Simulation summary

Compound & Case & Functional & Remark & Forward barrier [eV] & Reverse barrier [eV] & Reaction energy (final less initial state) [eV] \\
\hline
O vacancy close to the Si(001)/SiO2 interface & 0.1 Å into the Si from interface 1, total charge 0, reaction: Si-Si + HF → Si-F + H-Si & r2SCAN meta-GGA & one path at one site in one model; not checked against measurements & 1.42 & 1.99 & -0.57 \\